DFT results

formula & functional & activation barrier from the adsorbed reactant [eV] \\
\hline
decomposition of surface-bound CCCHCHCCHO to surface-bound CCCHCHCCO and hydrogen adatom on Mo(111) & RPBE//rev-vdW-DF2 & 0.41 \\